Simulation summary

AlNiLaMg [Cmc2₁], (110) surface, 4.0 Å thick layer by r2SCAN+rVV10 => density of states within about 0.2 eV of the Fermi level 0.834 states/eV per atom
monoclinic double perovskite HfLa₂MgO₆, nitrogen-on-oxygen substitution (site 3 of 3), x_N = 4.17% by DFT (PBEsol) => net spin moment of the cell 1 μB, largest spin moment on one atom 0.610 μB
GaMnLa₃S₇ [P6₃] by HSE06 hybrid DFT (remark: not the ground state) => formation energy -1.93 eV per atom
CoAg₂ScF₇ [Imma], calcium-on-scandium substitution, 1-in-4 replacement by r2SCAN meta-GGA (remark: not the ground state) => net spin moment of the cell 13 μB, largest spin moment on one atom 2.847 μB
Hf₄N₅ [I4/m] by vdW-DF => density of states within about 0.4 eV of the Fermi level 0.188 states/eV per atom
Al₅Si [P-62m] by r2SCAN meta-GGA => lattice constant a 4.843 Å, lattice constant c 4.606 Å, density 2.893 g/cm³, mean distance to the nearest neighbour 2.784 Å, shortest distance between two atoms 2.773 Å
SiO₂ [I-42d], gallium-on-silicon substitution, 1-in-16 replacement by r2SCAN meta-GGA => lattice constant a 4.976 Å, lattice constant c 7.366 Å, mean distance from the doped site to its 4 nearest neighbours 1.813 Å, change in volume per atom 1.814 %
Ga₄In₃P₇ [R3m], tin-on-gallium substitution (site 4 of 4), 1-in-12 replacement by HSE06 hybrid DFT (remark: doubtful: the run may have ended in a false, metastable or unconverged electronic or spin state) => calculated widest gap near the Fermi level 0.964 eV